Calculated properties

| Crystal | Space group | Case | Functional | Remark | Result |
|---|---|---|---|---|---|
| distorted form of the adsorbate-free c-TaN(100) surface | - | C atom (bonded to 3 C) of intact adsorbed Ru(EtCp)2, coverage 0.65 × 10¹⁴ cm⁻² | r²SCAN ΔSCF on r²SCAN+rVV10 geometries | not checked against measurements; the thin slab distorts; the surface is metastable, as it has a lower form; a lower magnetic state wasn't used; partly dissociated, with a bond stretched by over 18%; the slab is probably too thin, so it may be 0.4 eV off; a bond of the surface opens | core-level C 1s binding-energy shift (relative to C bonded to 3 C and Ru in gaseous Ru(EtCp)2, after adding the adsorbate-free surface's work function) -2.48 eV; initial-state part of the C 1s shift (relative to C bonded to 3 C and Ru in gaseous Ru(EtCp)2, after adding the adsorbate-free surface's work function) 0.20 eV; final-state (screening) part of the C 1s shift (relative to C bonded to 3 C and Ru in gaseous Ru(EtCp)2, after adding the adsorbate-free surface's work function) -2.68 eV |
| complex of one oxygen vacancy and 2 hydrogen atoms near the interface of HfO2 on GaN(0001) | - | depth 0.8 Å in a-HfO2 from interface 1 with the Ga face (0001) of GaN | TASK | one site in one model; a metastable level in HSE06; the passivant doesn't stay bonded at the defect; includes a wider rearrangement of the stack; the same calculation in HSE06 missed its lab check | defect transition level (+4/+3) above EV of GaN 1.12 eV; defect transition level (+3/+2) above EV of GaN 0.20 eV |
| amorphous phase of In-Ga-Zn-O with 5:1:3 cation stoichiometry | - | In atom (with a share of the trapped electrons; neighbours O at 2.09, 2.09, 2.29 and 2.30 Å; nearest metal In at 2.84 Å; 2.01 Å from the defect) at an O vacancy holding one H (charge -1; as H on metal; the missing O was bonded to 2 In and 2 Zn; nearest metals In at 1.6 Å, In at 2.0 Å, Zn at 2.1 Å, Zn at 3.2 Å and Zn at 3.5 Å) | r²SCAN ΔSCF | not checked against measurements; a learned potential made the glass; metals trap two of the electrons, and in HSE06 such forms are almost never as stable as charge +1; without the cell's charged background, about 0.2 eV higher per unit of positive charge | core-electron binding energy shift ΔCEBE of In 3d from the In mean in the defect-free film -0.52 eV |
| amorphous In-Ga oxide (In:Ga = 2:1) | - | O atom (bonded to 3 In and 1 Ga; 2.90 Å from the defect) at an O vacancy holding one H (charge -1; as H on metal; the missing O was bonded to 2 In and 2 Ga; nearest metals In at 1.9 Å, Ga at 2.1 Å, In at 2.2 Å, Ga at 2.3 Å and Ga at 3.4 Å) | LAK on r²SCAN geometries | such values missed their lab check; a learned potential made the glass; it may ionize in a larger cell; metals trap two of the electrons, and in HSE06 such forms are almost never as stable as charge +1; includes a lasting rearrangement of the glass | oxygen-17 quadrupolar coupling C_Q -2.78 MHz |
| bare zinc-blende ZnS(110) | - | reacted O3 (split into 3 × O (on S and Zn)), coverage 0.82 per nm² | r²SCAN on r²SCAN+rVV10 geometries | other products may be lower | ΔE_vac (adsorbate-covered minus adsorbate-free surface) 0.38 eV |
| SiHCl(OCH3)2 + CH3OH → SiH(OCH3)3 + HCl (gas-phase protonolysis) | - | - | PBE0-D3(BJ)//ωB97X-D3(BJ) | the same calculation in ωB97M-V missed its lab check on activation energies | activation enthalpy ΔH‡ at 298 K for the singlet pathway from isolated reactants 45.5 kJ/mol |
| amorphous phase of In-Ga-Zn-O with 1:4:1 cation stoichiometry | - | O atom (neighbours Ga at 1.87 Å (which has 4 O), Ga at 1.94 Å (6 O), Zn at 1.95 Å (4 O), Zn at 2.39 Å (5 O)), defect-free, melt-quenched sample 8 | r2SCAN meta-GGA | not checked against measurements; a learned potential made the glass | O 1s binding energy shift without final-state effects, relative to the O average in the defect-free film -0.40 eV |
| gallium nitride (GaN) | - | F-Ge pair (F_i–Ge_Ga), charge 0, Cs symmetry, local vibrational mode: the 5th highest of 8 found about its light atoms, mostly of atoms other than the defect's F, in a phonon gap | r2SCAN meta-GGA | its lab check passed, but had no case like this; further local modes may be missing | harmonic vibrational frequency 517 cm-1 |
| near-interfacial V_O defect containing 2 added H atoms, a-La2O3 on a-SiO2 | - | a-SiO2 side of interface 1, d = 6.0 Å | HSE06 hybrid DFT | one site in one model; the passivant doesn't stay bonded at the defect | total spin moment in charge state +4 0.00 Bohr magnetons |
| H3O⁺-assisted hydrolysis of Ga(OH)2(H2O)–AsH2 (a cluster mimicking GaAs) at the Ga–As bond in water | - | hydrolysis, 1 extra explicit water, 1 M etchant | r²SCAN-D4/SMD//B3LYP-D4 | this method missed its lab check; includes the metal's uptake of water; the metal may hold too few waters; with so few waters the separated reactants lie too high, so the etchant seems too reactive | G(product complex) − G(separated reactants) at 25 °C -3.9 kJ/mol |
| zinc oxide (ZnO) | - | H-Cu pair (H_i–Cu_Zn), N↑ − N↓ equivalent to 1 μB at q = +1 and 0 μB at q = 0 | r2SCAN meta-GGA | such energies were too low in their lab check | vertical optical ionization energy, electron to the conduction band, initial charge state 0 1.25 eV |
| In-Zn-O in the amorphous phase (In:Zn at. ratio 1:5) | - | O atom (bonded to 1 In and 3 Zn; 3.74 Å from the defect) at an O vacancy (charge 0; the missing O was bonded to 2 In and 2 Zn; nearest metals In at 1.7 Å, Zn at 1.9 Å, Zn at 2.1 Å, In at 2.9 Å and Zn at 3.2 Å) | LAK on r²SCAN geometries | such values missed their lab check; a learned potential made the glass; it may ionize in a larger cell | oxygen-17 quadrupolar coupling C_Q 2.55 MHz |
| cadmium telluride (CdTe) | F-43m | [111] compression with full transverse and shear relaxation | r2SCAN meta-GGA | - | min. phonon freq. (16% compressive strain, small-supercell q-points, excl. Γ acoustic modes, imaginary if < 0) 0.77 THz; min. phonon freq. (22% compressive strain, small-supercell q-points, excl. Γ acoustic modes, imaginary if < 0) 0.69 THz; min. phonon freq. (24% compressive strain, small-supercell q-points, excl. Γ acoustic modes, imaginary if < 0) 0.59 THz |
| hydroxyl-covered (0001) facet of hexagonal-phase La2O3 (10.0 OH/nm²) | - | band of the O-H stretch of OH bonded to two La (one mode per cell) at the reacting site after the step O-H* + HfCl4 → O-HfCl3* + HCl, 1.2 nm² surface cell | DFT (PBEsol) | not checked against measurements; one of several forms of this termination; the product may have lower forms | surface-normal component of the infrared intensity per cell 7.6 km/mol |
| VSi2 | P6222 | C40 structure, in tension along [2-1-10], other stresses relaxed | r2SCAN meta-GGA | run without spin, though a magnetic state lies lower at the highest stress | tensile Cauchy stress σ at a strain of 15% 30.4 GPa; tensile Cauchy stress σ at a strain of 17.5% 31.2 GPa; tensile Cauchy stress σ at a strain of 20% 31.1 GPa; tensile Cauchy stress σ at a strain of 22.5% 30.4 GPa |
| β-Si3N4(0001) at 6.0 Si-H/nm² plus 6.0 NH/nm² | - | etch step (*N)2(*NH)SiH + HCl(g) → (*N)2(*NH)SiCl + H2(g) (HCl replacing H), cell area 1.50 nm² | r²SCAN+rVV10 | - | bond length d_Si–Cl in the product for the bond formed in the reaction 2.09 Å |